DFT results

According to rev-vdW-DF2, monoclinic Hg3SiF6 in C2/m has a magnetic moment per atom of 0.00 μ_B/atom. At the r2SCAN level, LaCuZn in P-6m2 shows a magnetic moment per atom of 0.00 μ_B/atom.